DFT results

[HSE06] monoclinic HfO2, oxygen vacancy neighboring a lanthanum substitutional on hafnium, on the O site with 3 Hf neighbours at a mean 2.08 Å, net spin 0 μB at charge -1 and 1 μB at charge -2 (remark: from an extrapolated curve; such values missed their lab check): relaxation energy (charge -2, from the geometry of charge -1) = 0.73 eV, Huang Rhys factor (charge -2, from the geometry of charge -1) = 18
[HISS] beta-Si3N4, rhodium interstitial defect, net spin 2 μB at charge +1 and 1 μB at charge 0 (remark: such values missed their lab check): relaxation energy (charge +1, from the geometry of charge 0) = 0.85 eV, Huang Rhys factor (charge +1, from the geometry of charge 0) = 13, effective phonon energy (charge +1, along the +1/0 configuration coordinate) = 58 meV, relaxation energy (charge 0, from the geometry of charge +1) = 0.82 eV, Huang Rhys factor (charge 0, from the geometry of charge +1) = 13, effective phonon energy (charge 0, along the +1/0 configuration coordinate) = 56 meV